[PBEsol on HSE06 geometries] hexagonal La2O3, O-H pair (O_i–H_i), charge 0, spin 1/2, about Cs symmetry, nucleus: La with 8 O at 2.34 to 3.02 Å, 2.39 Å from the atom with the most spin (remark: this charge is never the stable one; the isotropic part lacks core polarization): ¹³⁹La Fermi contact hyperfine coupling = -14.9 MHz, ¹³⁹La dipolar hyperfine term A_dip (A∥ = A_iso + 2A_dip) = -0.25 MHz